[r²SCAN] zinc-blende indium monophosphide, magnesium–vacancy complex (Mg_{In}–V_{P}), charge state 0 (remark: the vacancy's electrons may be shared out unevenly): mean Bader charge on 2 In atoms at 2.9 Å from the defect centre = 0.53 e, mean Bader charge on 3 P atoms at 3.1 Å from the defect centre = -1.11 e, In Bader charge (one atom, 3.6 Å from the defect center) = 0.74 e, mean Bader charge on 2 P atoms at 4.2 Å from the defect centre = -0.81 e, mean Bader charge on 2 P atoms at 4.3 Å from the defect centre = -0.82 e, P Bader charge (one atom, 4.4 Å from the defect center) = -0.81 e